Calculated properties

Compound, System, Method, Remark, on-site spring constant k_min of cadmium in the most compliant direction [eV/Å²], on-site force constant of Cd along the intermediate principal axis [eV/Å²], on-site force constant of Cd along the stiffest direction [eV/Å²]
4H-SiC, "Cd at the Si position (CdSi), hexagonal Si position in the 4H lattice, charge q = +1, 3 unpaired e⁻", hybrid DFT (HSE06), "its small supercell probably lowers the symmetry; from a small supercell, whose images affect the defect strongly", 12.2, 12.9, 13.1